{"formula": "HfNiSi3(100) surface", "sg": "Cmmm", "case": "3.9 Å film", "xc": "r2SCAN", "WF [eV]": 4.7}
{"formula": "ScRuNiZn(110) surface", "sg": "F-43m", "case": "6.4 Å film", "xc": "HSE06", "WF [eV]": 4.2}
{"formula": "AgCuNiSn(010) surface", "sg": "Ama2", "case": "8.9 Å film", "xc": "TASK", "WF [eV]": 4.1}
{"formula": "Mg4Co(001) surface", "sg": "C2/c", "case": "3.9 Å film", "xc": "r2SCAN", "remark": "doubtful", "WF [eV]": 3.4}
{"formula": "ordered Sc2In0.5Al0.5", "case": "(11-20)-oriented film, about 7 Å thick, with Ga for the outermost Al", "xc": "LDA", "WF [eV]": 4.0}
{"formula": "ScHfIrPd(110) surface", "sg": "F-43m", "case": "4.6 Å film", "xc": "PBEsol", "WF [eV]": 3.7}
{"formula": "CoCu3Al", "sg": "I4mm", "case": "(110) surface, 5.6 Å film", "xc": "HSE06", "remark": "doubtful", "WF [eV]": 4.4}
{"formula": "SnAu", "case": "(110) film, about 15 Å thick", "xc": "r2SCAN", "WF [eV]": 4.4}